Computed values

Formula; Functional; Result; experimental value
P3121 AlPO4(0001) on P41212 SiO2(101); r2SCAN+rVV10 with HSE06 band edges; ΔEc (AlPO4 relative to SiO2) -0.458 eV; -
La2O3(0001) [P-3m1]/Si(111) [Fd-3m] junction, fit 2; r2SCAN+rVV10 with HSE06 band edges; ΔEc (La2O3 relative to Si) 1.90 eV; the interface of Si with La2O3: conduction band offset = 2.3 eV (La2O3's edge is the higher, film, XPS)